Computed values

formula  space group  functional  V/N [Å3/atom]
F6 Ga1 Mg1 Na2  R-3, No. 148  r2SCAN+U  12.4